Calculated properties

Task: estimate the DFT-PBEsol result for a neutral interstitial boron atom (Bᵢ) in CaLaAuGe (F4̄3m, No. 216) (32-atom cell).
Answer: N(E) within ~0.4 eV of E_F 0.411 states/eV per atom

Task: estimate the DFT-r2SCAN result for the neutral barium self-interstitial (Baᵢ) in Ba₂Rh (P4₂/mnm, No. 136) (24-atom cell).
Answer: N(E) within ~0.4 eV of E_F 0.714 states/eV per atom

Task: estimate the r2SCAN+D3(BJ)-ATM+SOC result for a neutral vacancy on the nitrogen sublattice (v_N) (site 1 of 6) in HfNb₃V₂N₆ (P3m1, No. 156) (48-atom cell).
Answer: N(E) within ~0.4 eV of E_F 0.361 states/eV per atom

Task: estimate the optB86b-vdW result for Zn substituting for Sn (site 3 of 3) in Mg6Sn5Bi (C2/m) (1 in 10).
Answer: N(E) within ~0.4 eV of E_F 0.397 states/eV per atom